Simulation summary

When In3CuLa4 in Pmm2 (uniaxially strained by -1% along [010]) is calculated with HISS+SOC, the mean density of states in a window of roughly ±0.2 eV centred on EF is 0.678 states/eV per atom.

When ZnTe in P63/mmc is calculated with PBEsol, the mean density of states in a window of roughly ±0.2 eV centred on EF is 0.287 states/eV per atom and the mean Fermi speed is 5.630 10⁵ m/s.

We ran GAM on PbTi3 in P63/mmc and found that its mean density of states in a window of roughly ±0.2 eV centred on EF is 1.253 states/eV per atom.

When CrB-type VB (biaxially strained by +2.4% in the (100) plane) is calculated with PBEsol, the mean density of states in a window of roughly ±0.2 eV centred on EF is 0.328 states/eV per atom, the mean Fermi speed is 3.946 10⁵ m/s, the strain-induced change in total energy is 19.96 meV per atom and the average in-plane stress (tensile positive) is 14.42 GPa.

When TlMgO6Br in P312 is calculated with r2SCAN, the mean density of states in a window of roughly ±0.2 eV centred on EF is 0.396 states/eV per atom.

When Sn2Ti in I4/mcm is calculated with PBEsol, the mean density of states in a window of roughly ±0.2 eV centred on EF is 0.773 states/eV per atom.

When SrCu3Zn2 in P6/mmm is calculated with optB88-vdW, the mean density of states in a window of roughly ±0.2 eV centred on EF is 0.339 states/eV per atom.

When V5Ti in C2/m is calculated with LDA, the mean density of states in a window of roughly ±0.2 eV centred on EF is 1.766 states/eV per atom.

We ran PBEsol on HfRuGa5 in P4/mmm and found that its mean density of states in a window of roughly ±0.2 eV centred on EF is 0.369 states/eV per atom, its VRH shear modulus G is 49.12 GPa, its VRH-averaged elastic modulus E is 130.0 GPa, its elastic stiffness c11 is 199.1 GPa, its elastic stiffness c12 is 55.94 GPa and its elastic stiffness c13 is 99.89 GPa.

We ran PBEsol on IrFe4 in I4/m (uniaxially strained by +3% along [110]) and found that its mean density of states in a window of roughly ±0.2 eV centred on EF is 0.957 states/eV per atom, its spin polarisation in the vicinity of the Fermi level is 3.73 %, its maximum spin magnetic moment on a single atom is 2.489 Bohr magnetons, its strain-induced change in total energy is 5.999 meV per atom and its stress along the uniaxial loading direction (positive for tension) is 5.276 GPa.

We ran optB86b-vdW on Ti3C2N in P-3m1 and found that its mean density of states in a window of roughly ±0.2 eV centred on EF is 0.243 states/eV per atom.

When Mo2Ti in Cmcm is calculated with AM05, the mean density of states in a window of roughly ±0.2 eV centred on EF is 0.887 states/eV per atom.

We ran LDA (VWN) on CuPdPtHf in I-4m2 (biaxially strained by +2.4% in the (001) plane) and found that its mean density of states in a window of roughly ±0.2 eV centred on EF is 0.393 states/eV per atom and its mean Fermi speed is 5.311 10⁵ m/s.

When AgNi4Zr in F-43m (biaxially strained by -1.2% in the (001) plane) is calculated with LDA, the mean density of states in a window of roughly ±0.2 eV centred on EF is 0.677 states/eV per atom, the strain-induced change in total energy is 3.943 meV per atom and the average in-plane stress (tensile positive) is -4.594 GPa.

We ran LDA on Ga2InPSb2 in P3m1 (at 4 GPa) and found that its mean density of states in a window of roughly ±0.2 eV centred on EF is 0.088 states/eV per atom.

When ordered Ta0.75Nb0.25W in Cmmm is calculated with HSE06, the mean density of states in a window of roughly ±0.2 eV centred on EF is 0.624 states/eV per atom.

We ran r2SCAN on BiCoS in Pmn21 (biaxially strained by +1.5% in the (010) plane) and found that its mean density of states in a window of roughly ±0.2 eV centred on EF is 0.246 states/eV per atom, its strain-induced change in total energy is 4.686 meV per atom and its average in-plane stress (tensile positive) is 2.740 GPa.

We ran HSE06 on Zr2NbIn in P4/mmm and found that its mean density of states in a window of roughly ±0.2 eV centred on EF is 0.789 states/eV per atom and its mean Fermi speed is 4.197 10⁵ m/s.

We ran PBEsol+SOC on T′-La2CuO4 in I4/mmm and found that its mean density of states in a window of roughly ±0.2 eV centred on EF is 0.153 states/eV per atom.

When ordered SnS0.2Se0.4Te0.4 in R3m (keeping the Ge5SSe2Te2 lattice) is calculated with PBEsol, the mean density of states in a window of roughly ±0.2 eV centred on EF is 0.122 states/eV per atom.

When MoVW2C4 in R3m is calculated with r²SCAN+SOC, the mean density of states in a window of roughly ±0.2 eV centred on EF is 0.550 states/eV per atom.

We ran TM on Nb2N in P63/mmc (keeping the Mo2N lattice) and found that its mean density of states in a window of roughly ±0.2 eV centred on EF is 0.463 states/eV per atom.

When ScPd2Al3 in P6/mmm is calculated with PBEsol, the mean density of states in a window of roughly ±0.2 eV centred on EF is 0.431 states/eV per atom, the VRH shear modulus G is 71.42 GPa, the VRH-averaged elastic modulus E is 180.5 GPa, the elastic stiffness c11 is 202.8 GPa, the elastic stiffness c12 is 74.48 GPa and the elastic stiffness c13 is 79.93 GPa.

We ran PBEsol on GaAuCoTi in I-4m2 (at 4 GPa) and found that its mean density of states in a window of roughly ±0.2 eV centred on EF is 0.389 states/eV per atom, its mean Fermi speed is 2.328 10⁵ m/s, its spin polarisation in the vicinity of the Fermi level is 61.83 % and its maximum spin magnetic moment on a single atom is 0.904 Bohr magnetons.